Computed values

According to DFT (r2SCAN), Rb3KZn2F9 (P-3m1) has an avg. Bader charge (Rb) of 0.91 e, an avg. Bader charge (K) of 0.88 e, an avg. Bader charge (Zn) of 1.62 e and an avg. Bader charge (F) of -0.76 e.
According to r2SCAN+rVV10, monoclinic HgBiKS₃ (No. 11) has an avg. Bader charge (K) of 0.84 e, an avg. Bader charge (Bi) of 1.35 e, an avg. Bader charge (Hg) of 0.47 e and an avg. Bader charge (S) of -0.88 e.